HfMoN$_2$ (P$\bar{6}$m2), (11$\bar{2}$0) surface plane, 6.0 Å film; GGA-PBE; density of states within about 0.2 eV of the Fermi level: 0.885 states/eV per atom
L10 IrV (P4/mmm); r²SCAN; density of states within about 0.2 eV of the Fermi level: 1.014 states/eV per atom; mean Fermi velocity: 4.704 10⁵ m/s